{"formula": "Br-adsorbed Ge(100) (θ = 1.6 Br/nm², clean starting surface: p(2×2), buckled dimers)", "case": "1.28 nm² cell", "xc": "r2SCAN+rVV10", "total number of ruptured back bonds in the cell": 0.0}
{"formula": "HF-adsorbed β-Si3N4(0001) (1.3 HF per nm², starting termination 6.0 F and 6.0 NH per nm²)", "case": "1.50 nm² cell", "xc": "r2SCAN+rVV10", "remark": "a rebuilt layer, which a real surface needn't reach", "total number of ruptured back bonds in the cell": 2}
{"formula": "initially bare RuAl(110), after adsorbing 8.0 H per nm²", "case": "1.00 nm² cell", "xc": "r2SCAN+rVV10", "remark": "r2SCAN+rVV10's magnetism here may be an artefact", "total number of ruptured back bonds in the cell": 0.0}
{"formula": "initially bare Si0.5Ge0.5(100), with buckled dimers (p(2×2)), after adsorbing 3.3 HCl per nm²", "case": "1.23 nm² cell", "xc": "r2SCAN+rVV10", "remark": "one random arrangement of the alloy", "total number of ruptured back bonds in the cell": 0.0}